formula; case; theory; remark; result
hydroxyl-covered (-111) face of monoclinic-phase HfO2 with 2.3 singly coordinated and 2.3 bridging OH species per nm²; "reaction Ru(tmm)(CO)3 → Ru(tmm)(CO)2* + CO (Ru(tmm)(CO)3 = tricarbonyl(trimethylenemethane)ruthenium) at a full inhibitor layer of (dimethylamino)trimethylsilane (bound by SiMe3(NMe2) + H* → SiC3H9* + C2H7N; 3.1 per nm²), less one molecule per cell,, simulation cell cross-section 1.31 nm²"; ωB97M-V//r2SCAN+rVV10; "not checked against measurements; the reference layer relaxed to a lower form"; "transition-state energy (relative to the separated reactants) 1.78 eV; activation barrier (from the adsorbed state) 2.49 eV; shift of the transition-state energy by the inhibitor (inhibited less uninhibited surface, each at its best site) 1.22 eV; reaction energy (from the separated reactants to the adsorbed products) 1.42 eV; reaction energy (from the separated reactants to the separated products) 1.43 eV"
TiN (100), bare; "tricarbonyl(trimethylenemethane)ruthenium adsorbed on a full inhibitor layer of pinacolborane (bound by HBpin → HBpin*; 2.2 per nm²), less one molecule per cell,, simulation cell cross-section 1.78 nm²"; transition-state theory on r2SCAN+rVV10; "not checked against measurements; its electronic state is in doubt; the inhibitors move aside, over an unknown barrier; with estimated vibrations"; "Arrhenius activation energy of molecular desorption (250 °C) 1.20 eV; log10 of the prefactor of molecular desorption in s⁻¹ (250 °C) 19.3; log10 of the rate constant of molecular desorption in s⁻¹ (150 °C) 5.0; log10 of the rate constant of molecular desorption in s⁻¹ (250 °C) 7.8; log10 of the rate constant of molecular desorption in s⁻¹ (350 °C) 9.6"
methyl-terminated amorphous SiO2 with residual OH (2.8 Si-CH3 and 1.4 OH per nm²), a model of SiOCH; "triisobutylaluminium adsorbed on a full inhibitor layer of (dimethylamino)trimethylsilane (bound by SiMe3(NMe2) + H* → SiC3H9* + C2H7N; 0.7 per nm²), simulation cell cross-section 1.45 nm²"; r2SCAN+rVV10; "one patch of a glass that a learned potential made; the slab may have a lower form"; "shortest distance from the molecule's H to the surface's H 2.16 Å; height of the precursor's Al above the undisturbed layer's top heavy atom -0.7 Å; net Bader charge of the adsorbed molecule 0.02 e"
bare Ru(0001); "reaction [C6H17N2Si]* + Ru(acac)2(CO)2 → [C6H17N2Si]Ru(acac)2(CO)* + CO (Ru(acac)2(CO)2 = bis(acetylacetonato)dicarbonylruthenium) at a full inhibitor layer of bis(dimethylamino)dimethylsilane (bound by SiMe2(NMe2)2 → SiC6H17N2* + ½ H2; 1.9 per nm²), 1.57 nm² cell, gas at 10 Pa"; transition-state theory on optB88-vdW//r2SCAN+rVV10; "not checked against measurements; from a constrained structure, not a true saddle; with estimated vibrations"; log10 of the rate constant of the reaction from the adsorbed state in s⁻¹ (250 °C) -7.0